DFT results

Within r2SCAN, La2YAg6Al6 (Fmmm) is found to have an average bond length from La to its 16 closest atoms of 3.455 Å.